Simulation summary

compound; symmetry; case; functional; remark; result
orthorhombic ZrCuGa; Pnma; (1 0 0) slab, slab thickness = 6.5 Å; PET-OMat-S (machine-learned potential); -; surface energy 1.84 J/m²
rhombohedral Sc4PdNi3; R-3m; -; PBEsol; without LO-TO splitting; highest optical phonon frequency at Γ 263 1/cm
PdNiF2; R-3m; (11-20) surface, 4.3 Å film; PBEsol; -; maximum atom-resolved spin moment 1.496 μ_B
RhCu4Al5; -; thin (110)-oriented layer, ~9 Å thick ({310} of the parent cubic lattice), outermost Cu replaced by Ag; AM05; -; electron work function 3.92 eV
MnFe2Ni; I4/mmm; (100) surface, 3.5 Å film; r2SCAN; -; net magnetization 2.75 Bohr magnetons per atom
trigonal Y2Pd6P3; P31m; neutral Y_Pd defect (3-fold site), supercell of 33 atoms; PBEsol; -; DOS within ~0.4 eV of EF 0.436 states/eV per atom
monoclinic Mg2Zr6Co5Ru3; Pm; -; SOGGA; -; calculated band-gap energy 0.00 eV
monoclinic B6P3AsSb2; Cm; neutral As_B defect (next to 1 P), supercell of 36 atoms; r2SCAN; doubtful: the result may have an error that comes from the set-up or the analysis; mean outward NN displacement Δr around the defect 0.475 Å
monoclinic Pt2Pd6AsP; Cm; -; LAK; -; calculated band-gap energy 0.00 eV
trigonal HfNb2Mo3N6; P312; W_Nb defect (site 2 of 2), 1-in-6 replacement; SevenNet-l3i5 (machine-learned potential); -; substitution energy 0.95 eV
hexagonal CaHgSn; P63mc; (10-10) slab, slab thickness = 8.3 Å; r2SCAN; -; electron work function 4.02 eV
monoclinic Ni5O8; C2/m; (1 0 0) slab, slab thickness = 13.5 Å; r²SCAN+rVV10; not the ground state; CBM depth below vacuum 5.04 eV
tetragonal YNiP2; I-4m2; -; MACE-MPA-0 (machine-learned potential); without LO-TO splitting; highest optical phonon frequency at Γ 375 1/cm
orthorhombic Zr2S3Se; Pmn21; nanosheet, 2-layer-thick film; rVV10; -; cleavage energy Ecl 0.37 J/m²
ZrOsAs; P-62m; (10-10) surface, 5.7 Å film; PET-OMAD-S (machine-learned potential); -; surface energy 2.13 J/m²
rhombohedral CoNi4; R-3m; (10-11) slab, slab thickness = 6.3 Å; PBEsol; -; electron work function 4.88 eV
triclinic Ag4AlGa3Te8; P1; -; r2SCAN; -; mixing enthalpy with respect to P21/c AgGaTe2 and P21/c AgAlTe2 0.658 meV per atom
tetragonal BeAg2I4; I-42m; (1 0 1) slab, slab thickness = 11.2 Å; PBEsol; -; surface energy 0.11 J/m²
orthorhombic Sc2SbBi; Pbcm; (1 0 0) slab, slab thickness = 8.3 Å; PBEsol; -; surface energy 0.98 J/m²
SnGeSi8; P1; neutral Ge-on-Si antisite (site 6 of 8), 30-atom cell; HSE06; -; "calculated largest energy gap near the Fermi level 0.847 eV; calculated E_LUMO − E_HOMO 0.847 eV"
Mg4CdBeS3Te3; Cm; -; r²SCAN50; -; calculated band-gap energy 5.06 eV
delafossite PdCoO2; -; -; SOGGA11; -; DOS within ~0.4 eV of EF 0.333 states/eV per atom
trigonal HgAs2; P-3m1; (11-20) slab, slab thickness = 5.5 Å; r2SCAN; -; electron work function 4.34 eV
tetragonal HfTa2Ge2; P4/mbm; (1 0 0) slab, slab thickness = 10.4 Å; PBEsol; -; surface energy 2.48 J/m²